DFT results

Formula & Case & Theory & Remark & Result \\
\hline
clean TiN(100) surface & Cl atom (bonded to W) of intact adsorbed WCl5, coverage 0.86 × 10¹⁴ cm⁻² & r2SCAN+rVV10 & - & Cl-W bond distance 2.36 Å; perpendicular height above the outermost heavy atom of the adsorbate-free substrate 4.6 Å \\
clean Pt(111) & Cl atom (in Cl4W; bonded to W, and to Pt of the surface) of the adsorbed product of the step WCl5 → WCl4* + Cl*, coverage 0.94 × 10¹⁴ cm⁻² & r2SCAN+rVV10 & the program warned about the relaxation's electronic state; the product may have lower forms & Cl-W bond distance 2.63 Å; adsorbate–surface Cl–Pt bond length 2.37 Å; perpendicular height above the outermost heavy atom of the adsorbate-free substrate 2.4 Å \\